First-principles data

At the r2SCAN+U level, Mg2Mn3O8 in R3m shows a conduction-band effective mass of 1.50 mₑ.
According to DFT (r2SCAN), LaPtO3 in C2/m has an energy offset between the first and second valence bands of 0.86 eV.
According to r2SCAN+rVV10 shifted to the HSE06 gap, CdZnTeSe in I2_12_12_1 has an index of refraction for a-polarized light (589 nm) of 2.86, a nb(589 nm) of 2.87 and a refractive index nc at 589 nm of 2.89.
According to r2SCAN+rVV10, CsTl4Sb2 in Cmmm has an average QTAIM atomic volume of Cs of 37.0 Å^3, an average QTAIM atomic volume of Tl of 32.4 Å^3 and an average QTAIM atomic volume of Sb of 38.6 Å^3.